First-principles data

formula & symmetry & system & functional & result \\
\hline
ScVAs3I3 & Pm & (001) biaxial strain, ε = +1.2% & PBE+D3(BJ) & DOS within ~0.2 eV of E_F 0.489 states/eV per atom; spin polarisation of the electronic states near the Fermi level 69.10 %; largest on-site spin moment 2.034 μ_B; elastic strain energy 1.583 meV/atom; avg. in-plane stress (+ = tension) 0.770 GPa \\
Ru9Pt & P-6m2 & 1.5 GPa & SCAN & DOS within ~0.2 eV of E_F 0.810 states/eV per atom \\
WAg & Cmmm & - & PBEsol & DOS within ~0.2 eV of E_F 0.634 states/eV per atom; Fermi velocity averaged over the Fermi surface 5.877 10⁵ m/s \\
Nb2CN & R-3m & (10-10) biaxial strain, ε = +1% & PBEsol & DOS within ~0.2 eV of E_F 0.315 states/eV per atom; Fermi velocity averaged over the Fermi surface 7.172 10⁵ m/s; elastic strain energy 3.779 meV/atom; avg. in-plane stress (+ = tension) 5.809 GPa \\
ZrVSi2 & P21/m & - & PBEsol & DOS within ~0.2 eV of E_F 0.627 states/eV per atom \\
TaWMo6 & Pm & (001) biaxial strain, ε = -0.5% & PBEsol & DOS within ~0.2 eV of E_F 0.551 states/eV per atom; elastic strain energy 1.200 meV/atom; avg. in-plane stress (+ = tension) -2.202 GPa \\
TaMo2B6 & P6/mmm & - & PBE & DOS within ~0.2 eV of E_F 0.483 states/eV per atom \\
Heusler Ni2MnSn & - & (111) biaxial strain, ε = -0.75% & PBE & DOS within ~0.2 eV of E_F 0.622 states/eV per atom; Fermi velocity averaged over the Fermi surface 4.644 10⁵ m/s; spin polarisation of the electronic states near the Fermi level -28.59 %; largest on-site spin moment 3.836 μ_B \\